First-principles data

vdW-DF-C09 gives Y₂Sc₆AlInN₁₀ (P1) (remark: doubtful: it includes the strain energy of another functional's geometry) an energy of mixing ΔE_mix (reference states: YSc₃InN₅ and YSc₃AlN₅, both in space group Cm) of 5.305 meV atom⁻¹.